| formula | space group | method | remark | result |
|---|---|---|---|---|
| BaMn8O16 | P2/c | HSE06 hybrid DFT | - | highest Mn on-site moment magnitude within atom-centered spheres 3.25 μ_B |
| Li2ZnGeSe4 | Pc | r2SCAN meta-GGA | - | Zn 3d orbital occupancy per atom 10; occupied Zn 3d band center relative to the valence band maximum -6.05 eV; Ge 4s orbital occupancy per atom 1.3; occupied Ge 4s band center relative to the valence band maximum -9.27 eV; Ge 4p orbital occupancy per atom 2.2; Se 4p orbital occupancy per atom 4.9 |
| tetragonal Ca2Cu6Ge5 | I4/mmm | r2SCAN meta-GGA | - | imaginary part of the interband dielectric function at 0.5 eV 74; imaginary part of the interband dielectric function at 0.75 eV 44; imaginary part of the interband dielectric function at 1 eV 28; imaginary part of the interband dielectric function at 1.25 eV 18; imaginary part of the interband dielectric function at 1.5 eV 14; imaginary part of the interband dielectric function at 2 eV 5.6 |
| triclinic C22H28N2O4 | P-1 | r2SCAN + spin-orbit coupling | - | SOC-induced valence-band spin splitting 0.00 meV; spin-splitting coefficient αVB 0.00 eV Å; spin-orbit-induced spin splitting in the conduction band 0.00 meV; spin-splitting parameter α of the conduction band 0.00 eV Å |
| Hf2V3Mo | R-3m | r2SCAN meta-GGA | - | Hf 5d orbital occupancy per atom 3.0; centroid of the occupied Hf 5d PDOS (EF = 0) -1.33 eV; V 3d orbital occupancy per atom 3.9; centroid of the occupied V 3d PDOS (EF = 0) -1.17 eV; Mo 4d orbital occupancy per atom 5.6; centroid of the occupied Mo 4d PDOS (EF = 0) -1.91 eV |
| HfCoNiZn | F-43m | r2SCAN meta-GGA | - | magnetization M 0.0 μB per atom |
| triclinic C8H15NO2 | P-1 | r2SCAN+rVV10 shifted to the HSE06 gap | - | E_onset (direct absorption, α = 1/μm) 6.90 eV; calculated energy difference ΔE (absorption onset minus band gap) 0.15 eV; E_onset (direct absorption, α = 10/μm) 7.67 eV; absorption coefficient at 589 nm from direct transitions 0.00 per μm; ideal solar conversion efficiency of a 0.5 micron thick PV cell without phonon-assisted absorption 0.0 % |
| trigonal RhPt2 | P-3m1 | r2SCAN meta-GGA | - | DOS at the Fermi level 1.17 per eV per atom |
| YBi(BO3)2 | R-3 | r2SCAN meta-GGA | - | 15 component of the elastic stiffness tensor in Voigt notation -1.8 GPa |
| tetragonal Ca2ScRh4Sb3 | P-4m2 | r2SCAN meta-GGA | - | mean Ca Bader volume 14.3 Å^3; mean Sc Bader volume 11.6 Å^3; mean Rh Bader volume 23.6 Å^3; mean Sb Bader volume 24.7 Å^3 |
| tetragonal Ta3Nb2Au | P4/mmm | r2SCAN meta-GGA | - | imaginary part of the interband dielectric function at 3 eV 16; imaginary part of the interband dielectric function at 5 eV 16 |
| monoclinic Y6P5S | C2/m | r2SCAN meta-GGA | metallic, and in good metals electrons carry most of the heat | ratio of bulk to shear moduli (K/G) 1.40; longitudinal wave velocity 6.39 km s⁻¹; shear wave velocity 3.87 km s⁻¹; average speed of sound 4.27 km s⁻¹; Debye temperature 450 K; κ_min 0.98 W m-1 K-1 |
| tetragonal Ba3FeSbO7 | I4mm | r2SCAN+U | - | max. atomic-sphere spin moment ms 3.84 μ_B |
| orthorhombic NiIrGe2 | Pmn21 | r2SCAN meta-GGA | - | volume-normalised absorption cross-section of a small spherical particle in water over 400–700 nm 12 μm²/μm³; volume-normalised absorption cross-section of a small spherical particle in water over 700–1350 nm 3.3 μm²/μm³ |
| Th2Cr2C3 | C2/m | r2SCAN meta-GGA | - | Th 6d orbital occupancy per atom 2.6; Th 5f orbital occupancy per atom 0.6; centroid of the occupied Th 5f PDOS (EF = 0) -2.00 eV; Cr 3d orbital occupancy per atom 4.9; centroid of the occupied Cr 3d PDOS (EF = 0) -2.25 eV; C 2p orbital occupancy per atom 3.1 |
| CoRuP | Pnma | r2SCAN meta-GGA | - | magnetization M 0.6 μB per atom |
| hexagonal Ca2PtZn3 | P63/mmc | r2SCAN meta-GGA | - | incompressibility 73 GPa |
| tetragonal Sr2Pd4AgSb3 | P-4m2 | r2SCAN meta-GGA | - | N(EF) including spin-orbit coupling 0.45 per eV per atom |
| Ba16Re6O37 | C2/m | HSE06 hybrid DFT | - | calculated Eg 2.6 eV |
| VCoRuRh | Pmmm | r2SCAN meta-GGA | - | worst-axis resistivity scaling figure of merit ρ0 × λ 15.9 ×10⁻¹⁶ Ω m² |
| monoclinic Mg3NiGa3 | C2/m | r2SCAN meta-GGA | - | DOS at the Fermi level 0.33 per eV per atom |
| orthorhombic Zr3Pd4P3 | Pnma | r2SCAN meta-GGA | - | Bader partial charge averaged over Zr sites 1.67 e; Bader partial charge averaged over Pd sites -0.48 e; Bader partial charge averaged over P sites -1.04 e |
| tetragonal CaNi2SiP | I4mm | r2SCAN meta-GGA | - | Ni 3d orbital occupancy per atom 8.9; centroid of the occupied Ni 3d PDOS (EF = 0) -2.30 eV; Si 3p orbital occupancy per atom 3.2; centroid of the occupied Si 3p PDOS (EF = 0) -3.71 eV; P 3p orbital occupancy per atom 4.1; centroid of the occupied P 3p PDOS (EF = 0) -4.46 eV |
| orthorhombic RbCdZrF7 | Cmcm | r2SCAN meta-GGA | - | main component Vzz of the EFG tensor at Zr 2.17 ×10²¹ V/m²; electric field gradient asymmetry η at the zirconium nucleus 0.98; abs(CQ) for Zr 9.21 MHz; highest NQR transition frequency for Zr 2.44 MHz |